Calculated properties

Formula; Space group; Case; Method; Remark; top zone-centre optical mode [cm⁻¹]
SnSi3Ge4; P-43m; +2% biaxial strain in the (001) plane; DFT (PBEsol); without LO-TO splitting; 369
GaSe; -; sheet, +2.4% biaxial strain in its plane; MACE-MPA-0+D3(BJ) (machine-learned potential); without LO-TO splitting; 279
CsN2; I4/mmm; -; DFT (PBE); without LO-TO splitting; 1836
In2SeS; -; sheet, +1.2% biaxial strain in its plane; DFT (PBE); without LO-TO splitting; 254
CaSrSn2O6; P4/mmm; -; DFT (PBEsol); without LO-TO splitting; 810
hexagonal close-packed Al; -; -1% biaxial strain in the (0001) plane; EAM (force field); without LO-TO splitting; 294
ZrPtSi; F-43m; -; DFT (PBEsol); without LO-TO splitting; 266
LiLaGeP2; Pmmm; -; SevenNet-0 (machine-learned potential); without LO-TO splitting; 288